First-principles data

Calculations on polar orthorhombic HfO2 with Sn substituting for 6.25% of the cations ((001) film at -2% biaxial strain, one quasi-random Hf30Sn2O64 cell) with HSE06 on r2SCAN+rVV10 geometries (remark: not checked against measurements) yield a calculated band-gap energy (counting any defect levels) of 5.73 eV.

With transition-state theory on ωB97M-V//r2SCAN+rVV10, we obtain for the reaction O-H* + HfCp(OMe)3 → O-Hf(C5H5)(OMe)2* + MeOH (HfCp(OMe)3 = (cyclopentadienyl)trimethoxohafnium) on a-HfO2 with a surface OH coverage of 6.7 per nm² (1.19 nm² cell, gas at 10 Pa) (remark: r2SCAN+rVV10 missed its lab check on sticking probabilities; one patch of a glass that a learned potential made) an Arrhenius activation energy of the reaction from the adsorbed state at 250 °C of 0.89 eV, a common logarithm of the forward reaction rate coefficient (per second, from the adsorbed state) at 250 °C of 5.2 and a log10 of the reactive uptake coefficient at 250 °C of 0.0.

With PBE0-D3(BJ), we obtain for gaseous CdBr a permanent electric dipole moment of 3.31 D, a highest occupied molecular orbital eigenvalue, ε_HOMO of -6.40 eV, a calculated HOMO-LUMO energy gap of 2.63 eV, a ZPE of 1.3 kJ mol⁻¹, a S°_298 of 265 J/(mol K) and a harmonic wavenumber of the strongest infrared band of 219 cm⁻¹.

Calculations on the H-transfer step from adsorbed C2H4 to the Ru(0001) surface, C2H4* → CH2CH* + H* with rev-vdW-DF2 yield a C-H bond length in the transition state (breaking bond) of 1.57 Å, a ν_imag of the transition state (magnitude, slab frozen) of 816 cm⁻¹, a net adsorbate charge at the transition state from Bader analysis of -0.40 e and a ZPE correction to the forward barrier of -0.13 eV.

Calculations on the Zr + Rh system (two neutral atoms in free space) (lowest electronic state found, positive if the Rh end is positive) with scalar-relativistic r2SCAN yield an electric dipole moment at an internuclear distance of 0.3 Å of 0.59 D, an electric dipole moment at an internuclear distance of 0.35 Å of 3.15 D, an electric dipole moment at an internuclear distance of 0.4 Å of 0.78 D, an electric dipole moment at an internuclear distance of 0.45 Å of 0.42 D, an electric dipole moment at an internuclear distance of 0.5 Å of -2.58 D and an electric dipole moment at an internuclear distance of 0.6 Å of -3.98 D.

With transition-state theory on optB88-vdW//r2SCAN+rVV10 (no better than guessing on published processes), we obtain for the initial uptake of bis(ethylcyclopentadienyl)ruthenium after the inhibitor N,N-dimethylaniline (100 Pa; a layer with a one-molecule gap in each cell wherever it stays) on bare Ru(0001) versus methylated amorphous SiO2 (a model of SiOCH), with 2.8 Si-CH3 and 1.4 OH per nm² (precursor at 10 Pa) (remark: r2SCAN+rVV10 missed its lab check on sticking probabilities; first steps on ideal surfaces, not a film's selectivity; one patch of a glass that a learned potential made; the slab may have a lower form; this approach missed its lab check on selectivity; uptake on Ru(0001) is rough; uptake on SiOCH may be too high) a log10[uptake rate on Ru(0001) / uptake rate on SiOCH] at 250 °C of 14.7 and a log10[uptake rate on Ru(0001) / uptake rate on SiOCH] at 350 °C of 12.4.

With DFT (PBEsol), we obtain for AlN (wurtzite), Sc content 33.3% of cation sites ((0001) film at +2% biaxial strain, one quasi-random Al32Sc16N48 cell) (remark: not checked against measurements) a static dielectric tensor component ε11 = ε22 at constant strain (3 ∥ c) of 10.26 and a clamped static relative permittivity along the c axis of 16.49.

Calculations on an In atom (bonded to 6 O; 2.67 Å from the defect) at an O vacancy (charge +2; the missing O was bonded to 1 In, 1 Ga and 2 Zn; nearest metals Zn at 1.7 Å, Zn at 2.1 Å, Ga at 2.3 Å, In at 2.7 Å and Zn at 3.1 Å) in amorphous mixed oxide of indium, gallium and zinc in the atomic proportions 1:1:4 with LAK on r2SCAN geometries (remark: such values missed their lab check, which had only other elements; a learned potential made the glass) yield a ¹¹⁵In C_Q of 243 MHz.

With hybrid DFT (HSE06), we obtain for hydrogen atom replacing selenium in a free-standing 1T-SnSe2 monolayer (remark: a shallow level, mostly set by the cell's size; depends on the cell's size; such values missed their lab check) a (+/0) charge transition level above the VBM of 1.18 eV, a (+/0) charge transition level below the CBM of 0.34 eV and an ε(+1/0) − E_vac of -5.40 eV.

With transition-state theory on r2SCAN+rVV10 (no better than guessing on published processes), we obtain for the initial uptake of dicarbonyl(methylcyclopentadienyl)(nitrosyl)molybdenum after the inhibitor acetic acid (100 Pa; a layer with a one-molecule gap in each cell wherever it stays) on pristine Mo(110) compared with an amorphous Si3N4 surface carrying 4.3 NH2 and 4.3 NH groups per nm² (precursor at 10 Pa) (remark: this method missed its lab check on sticking probabilities; first steps on ideal surfaces, not a film's selectivity; one patch of a glass that a learned potential made; the slab has a lower form; this approach missed its lab check on selectivity) a log10[uptake rate on Mo(110) / uptake rate on Si3N4] at 150 °C of 15.5.

With binary-encounter-Bethe (BEB) theory on Hartree-Fock orbitals with an ωB97M-V threshold, we obtain for gaseous HCO (name: formyl radical) (remark: not checked against measurements) a total ionisation cross section σ_ion for 70 eV electrons of 3.26 Å², a total ionisation cross section σ_ion for 100 eV electrons of 3.33 Å², a total ionisation cross section σ_ion for 200 eV electrons of 2.83 Å², a total ionisation cross section σ_ion for 500 eV electrons of 1.75 Å² and a total ionisation cross section σ_ion for 1000 eV electrons of 1.09 Å².

Experimentally, Mo (Im-3m) has a work function of 4.55 eV (zero-temperature intercept of linear fit in T). With DFT (PBEsol), we obtain for a (734)-oriented surface of Mo [Im-3m, cubic] (unreconstructed, vicinal to (211)) (remark: not checked against measurements) a work function Φ of 4.22 eV.

With a collision-limit estimate on CCSD(T)//PBE0-D3(BJ), we obtain for the gas-phase reaction BMe2(NHtBu) → BMe2 + NHtBu (remark: not checked against measurements) a log10 k∞ (s⁻¹), upper bound, 200 °C of -39.0, a log10 k∞ (s⁻¹), upper bound, 300 °C of -28.6 and a log10 k∞ (s⁻¹), upper bound, 400 °C of -21.3.

With hybrid DFT (HSE06), we obtain for a F-for-O substitution (FO) in alpha-quartz GeO2 [P3121, trigonal] (charge 0, spin 1/2, about C1 symmetry, nucleus: O with 2 Ge at 1.73 to 1.74 Å, 4.14 Å from the atom with the most spin) (remark: this charge is never the stable one) an isotropic ¹⁷O HFCC of -4.14 MHz, a ¹⁷O anisotropic hfi parameter (A∥ − a)/2 of -1.13 MHz, an e²qQ/h for ¹⁷O of -7.19 MHz, a η of 0.71, a net spin within the atom's Voronoi cell of 0.006 electrons and a p contribution to the site's PAW-sphere spin magnetisation of 0.005 electrons.

With DFT (PBEsol), we obtain for a 4-atom W cluster on Ti(0001) (unreacted with the surface) (remark: the same calculation in r2SCAN+rVV10 missed its lab check; the program warned about an electronic state; the slab's magnetism may be an artefact) an energy of the heaped or upright form less the flat-lying form of 1.72 eV.

Calculations on an O atom (bonded to 2 In and 1 Ga; to 2 In, 1 Ga and 1 Zn without the defect; 3.50 Å from the defect) at interstitial H (charge -1; as a hydroxyl; nearest metals Ga at 2.4 Å, Ga at 2.5 Å, In at 2.6 Å, Ga at 2.7 Å and In at 2.9 Å) in amorphous mixed oxide of indium, gallium and zinc in the atomic proportions 1:4:1 with DFT (r2SCAN) (remark: not checked against measurements; a learned potential made the glass; metals trap two of the electrons, and in HSE06 such forms are almost never as stable as charge +1; includes a lasting rearrangement of the glass; without the cell's charged background, about 0.2 eV higher per unit of positive charge; with the core hole its sign may differ) yield an initial-state O 1s core-level binding energy shift relative to the O average in the defect-free film of -0.34 eV and an O 1s binding energy shift in the initial-state approximation, relative to the same atom without the defect of -0.37 eV.

Calculations on CH3CH(CH3)NCHCHNH adsorbed on the Ni/Si-terminated NiSi(111) surface with RPBE//rev-vdW-DF2 (remark: the same calculation in rev-vdW-DF2 missed its lab check; the surface itself rearranges) yield an Ead (negative = bound) of -1.89 eV and a formation energy (gas-phase references: CH4, NH3, H2) of 5.41 eV.

Calculations on the gas-phase dissociation AuCl(CNMe)⁺ → AuCl⁺ + CNMe (CNMe: methyl isocyanide) with ωB97M-V//ωB97X-D3(BJ) (remark: not checked against measurements) yield a dissociation energy D_0 of 3.69 eV.

With RPBE, we obtain for the Σ33 (714)/[11-2] symmetric tilt boundary of bcc-W (remark: the same calculation in r2SCAN missed its lab check) an excess energy of the grain boundary per unit area of 2.593 J/m².

With ωB97M-V/C-PCM//B3LYP-D4 with no outer waters, we obtain for the aqueous equilibrium [TeF5]⁻ + F⁻ ⇌ [TeF6]²⁻ (remark: the same calculation in ωB97M-V/SMD missed its lab check) a log10 of the stability constant at 25 °C of -3.1.

Calculations on the etch step (*O)TiF3 + HF(g) → *OH + TiF4(g) (HF breaking the last Ti-O back bond; once the site has reacted with 2 HF; Ti in place of the reacting Si atom; the site also has a dative bond to *OH) on α-cristobalite SiO2(101) with 4.9 single silanols per nm² (1.63 nm² cell) with transition-state theory on rev-vdW-DF2//r2SCAN+rVV10 (remark: r2SCAN+rVV10 missed its lab check on barriers; a higher saddle may lie on the way; the products lie above the transition state) yield a decadic logarithm of the barrier-crossing frequency per vacant site in s⁻¹ from the gas at 1 Torr and 25 °C of -4.5, a decadic logarithm of the barrier-crossing frequency per vacant site in s⁻¹ from the gas at 1 Torr and 250 °C of -1.8, a decadic logarithm of the barrier-crossing frequency per vacant site in s⁻¹ from the gas at 1 Torr and 600 °C of -0.3, a log10 of the rate constant in s⁻¹ for reaction from the adsorbed state at 25 °C of -2.1, a log10 of the rate constant in s⁻¹ for reaction from the adsorbed state at 250 °C of 3.9 and a log10 of the rate constant in s⁻¹ for reaction from the adsorbed state at 600 °C of 7.0.

Calculations on cyclo-CCH(O)CHCHCHCH adsorbed on Ir(211) with optB88-vdW//rev-vdW-DF2 (remark: the same calculation in rev-vdW-DF2 missed its lab check) yield a formation energy (gas-phase references: H2O, CH4, H2) of 5.86 eV.

With rev-vdW-DF2, we obtain for an ordered monolayer of the sulfonic acid C8H18O3S (R-SO3H → RSO3* + H*, R = octyl, H* on a surface anion) on bare anatase TiO2(101) slab (remark: not checked against measurements; a small difference, which magnifies errors) an energy change per molecule added on taking the packing density from 2.58 to 3.45 per nm² (negative if energy is released) of -2.2 eV and an energy change per molecule added on taking the packing density from 3.45 to 5.17 per nm² (negative if energy is released) of -1.4 eV.

Calculations on a recoiling C atom in C [Fd-3m] (bonded to 4 C, 184-atom cell at 0 K, kicked along [-1 -0.32 -0.49], 54° from pointing at a bonded neighbour, on a line that passes 0.4 Å from the C atom 2.9 Å ahead) with r2SCAN molecular dynamics yield a maximum displacement of the primary knock-on atom after a recoil of 39.1 eV of 3.16 Å and a maximum displacement of the primary knock-on atom after a recoil of 42.8 eV of 3.36 Å.